DFT results

We ran HSE06 on r2SCAN geometries on an H atom (neighbours Ga at 1.60 Å (which has 4 O), Ga at 1.94 Å (4 O); nearest O at 2.30 and 2.37 Å) at an O vacancy with one H 4.1 Å away (charge +1; as H on metal; the missing O was bonded to 3 Ga; the metals nearest to the vacant site are Ga at 2.2 Å, Ga at 2.6 Å, Ga at 2.9 Å, Ga at 3.1 Å and Ga at 3.1 Å) in amorphous In-Ga mixed oxide with a molar In-to-Ga ratio of 1:5 (remark: such values missed their lab check, which had only other elements; a learned potential made the glass) and found that its C_Q (e²qQ/h) of ²H is 0.060 MHz and its EFG asymmetry parameter η is 0.68.